Calculated properties

crystal & case & method & remark & bond length O-O [Å] & bond length O-Hf (to the surface) [Å] & height above the adsorbate-free surface's top heavy atom [Å] \\
\hline
HfO2(001) (monoclinic, aminated, 3.8 bridging NH2 + 3.8 bridging OH per nm²) & O atom (in HO2; bonded to O, and to Hf of the surface) of reacted O3 (split into HO2 (with H from the slab, on Hf) and H2NO (with NH2 from the slab, with no bond to the surface)), coverage = 0.95/nm2 & r²SCAN+rVV10 & the surface is metastable, as it has a lower form; other products may be lower & 1.39 & 2.28 & 0.9 \\